DFT results

We ran r2SCAN on AuSc3C (I4/mcm) and found that its distance between the nearest scandium and carbon atoms is 2.26 Å and its distance between the nearest scandium and gold atoms is 2.86 Å.